First-principles data

* gaseous MoI3: ωB97M-V//ωB97X-D3(BJ) 2S+1 (ground state) 4
* gaseous Cu(dmp), dmp: 3-dimethylaminopropyl: ωB97M-V//PBE0-D3(BJ) spin multiplicity 2S+1 of the electronic ground state 1
* gaseous Ir(Me-amd)(C2H4)2, Me-amd: N,N'-dimethylacetamidinato: ωB97M-V//PBE0-D3(BJ) spin multiplicity 2S+1 of the electronic ground state 1
* gaseous V(NH2), name: amidovanadium: ωB97M-V//ωB97X-D3(BJ) lowest-energy spin multiplicity 5
* gaseous AsMe2⁺, cation of: dimethylarsenic: ωB97M-V//ωB97X-D3(BJ) lowest-energy spin multiplicity 1
* gaseous RuBr3⁺, cation of: ruthenium tribromide: ωB97M-V//ωB97X-D3(BJ) (remark: a ground state's spin is unsure) lowest-energy spin multiplicity 3
* gaseous WCl3Br⁻, anion of: bromotrichlorotungsten: ωB97M-V//ωB97X-D3(BJ) lowest-energy spin multiplicity 4
* gaseous MoF2Cl⁻, anion of: chlorodifluoromolybdenum: ωB97M-V//ωB97X-D3(BJ) lowest-energy spin multiplicity 5
* gaseous V(OMe)2⁺, cation of: dimethoxovanadium: ωB97M-V//ωB97X-D3(BJ) lowest-energy spin multiplicity 3
* gaseous Ru(allyl)(CO)3⁺, cation of: (allyl)tricarbonylruthenium: ωB97M-V//ωB97X-D3(BJ) lowest-energy spin multiplicity 1
* gaseous CoF3⁺, cation of: cobalt trifluoride: ωB97M-V//ωB97X-D3(BJ) (remark: a ground state's spin is unsure) lowest-energy spin multiplicity 6
* gaseous WCl5(SMe2): ωB97M-V//PBE0-D3(BJ) spin multiplicity 2S+1 of the electronic ground state 2
* gaseous RhCl(CO)2: ωB97M-V//PBE0-D3(BJ) spin multiplicity 2S+1 of the electronic ground state 1
* gaseous Co(NH2)2⁺, cation of: diamidocobalt: ωB97M-V//ωB97X-D3(BJ) lowest-energy spin multiplicity 5
* gaseous MoO(NH2)2, name: diamidooxomolybdenum: ωB97M-V//ωB97X-D3(BJ) (remark: a ground state's spin is unsure) lowest-energy spin multiplicity 1
* gaseous SiF(NMe2), name: (dimethylamido)fluorosilicon: ωB97M-V//ωB97X-D3(BJ) lowest-energy spin multiplicity 1